DFT results

| compound | symmetry | case | lab value | functional | E_form [eV atom⁻¹] |
|---|---|---|---|---|---|
| HgZnSe2 (mercury zinc selenide) | Pna21, #33 | - | - | HSE06 hybrid DFT | -0.59 |
| Cs2Nd2(SeO3)(TeO3)I4 | Pm, #6 | - | - | HSE06 hybrid DFT | -1.81 |
| HgZnI4 | I-4 | - | - | DFT-LDA | -0.40 |
| Cu6HfTaTe7I | Cm | - | - | r2SCAN+rVV10 | -0.35 |
| MoNOF7 | P1 | - | - | r2SCAN+rVV10 | -2.07 |
| HfTa2Fe3Sb3 (hafnium tantalum iron antimonide) | Imm2, #44 | - | - | r2SCAN meta-GGA | -0.22 |
| GaSi4As | Imm2, #44 | - | - | r2SCAN meta-GGA | -0.09 |
| Co7ZnB4 (cobalt zinc boride) | Cmmm, #65 | - | - | r2SCAN meta-GGA | -0.12 |
| ZnGeN2 | I-42d, #122 | - | - | HSE06 hybrid DFT | -0.25 |
| ScBr2Cl | C2/m | - | - | r2SCAN+D4 | -2.11 |
| Ga5Si2As5Te4 | C222, #21 | - | - | r2SCAN+rVV10 | -0.28 |
| ThWN3 (thorium tungsten nitride) | Pm-3m, #221 | - | - | r2SCAN meta-GGA | -1.21 |
| Os3O8 (osmium oxide) | Cmmm, #65 | - | - | r2SCAN meta-GGA | -1.02 |
| Cu4ZnGa4Al3 | P-43m | - | - | r2SCAN meta-GGA | -0.14 |
| SbF2 | P-3 | - | - | vdW-DF-cx | -1.80 |
| Cs8Zn3BeTi4O16 | P1, #1 | - | - | r2SCAN meta-GGA | -2.44 |
| Pb2GeTeSe2 | P3m1, #156 | - | - | r2SCAN+rVV10 | -0.43 |
| In2O (indium oxide) | P-3m1, #164 | - | - | r2SCAN+rVV10 | -0.77 |
| YB12 (yttrium boride) | Fm-3m, #225 | - | - | r2SCAN meta-GGA | -0.27 |
| Re2SeS3 | P-1, #2 | - | - | vdW-DF-cx | -0.56 |
| Ca2Hf2TiSn3O14 | Cc, #9 | - | - | r2SCAN meta-GGA | -2.88 |
| ScNb3O6 (scandium niobium oxide) | P6322, #182 | - | - | r2SCAN meta-GGA | -2.95 |
| (SF3)(BF4) | P213 | - | (SF3)(BF4) (phase not stated): formation enthalpy = -2025 kJ/mol (298 K) | r2SCAN+rVV10 | -2.37 |
| Zn4Sn2SeS3Cl8 | P2/c, #13 | - | - | r2SCAN meta-GGA | -1.05 |
| Ni-Cu-Al compound NiCuAl4 | P4/mmm, #123 | - | - | r2SCAN meta-GGA | -0.34 |
| Si2ON2 | Aea2, #41 | - | Si2ON2 (sinoite, Cmc21): formation enthalpy = -925 kJ/mol, or -1.917 eV/atom (298.15 K) | r2SCAN meta-GGA | -1.82 |
| KTlBaZn2Si2Te8 | P222, #16 | - | - | HSE06 hybrid DFT | -0.68 |
| In2SeS | R3m, #160 | - | - | r2SCAN+rVV10 | -0.67 |
| CoSbTe | P213, #198 | - | - | r2SCAN meta-GGA | -0.14 |
| RbTaVO5F | Cc | no spin | - | r2SCAN meta-GGA | -2.87 |
| LiBe2AlS4 | Pmn21 | - | - | r2SCAN meta-GGA | -1.30 |
| Ba2CaSc2S6 (barium calcium scandium sulfide) | C2/c, #15 | - | - | r2SCAN meta-GGA | -2.31 |